{"formula": "monoclinic HfO2", "sg": "P21/c", "case": "N on O's site next to interstitial Cu, charge +1, spin 1/2, on the O site with 3 Hf at a mean 2.08 Å, about C1 symmetry, nucleus: N with 1 Cu at 1.90 Å and 3 Hf at 2.09 to 2.14 Å, part of the defect, 1.9 Å from the atom with the most spin", "xc": "DD-PBE0 on HSE06 geometries", "¹⁴N Fermi contact hyperfine constant [MHz]": 8.78, "¹⁴N dipolar HFCC A_dip (A∥ = A_iso + 2A_dip) [MHz]": 7.21, "C_Q(¹⁴N) [MHz]": 2.88, "integrated spin magnetization in the atom's Voronoi volume [electrons]": 0.142}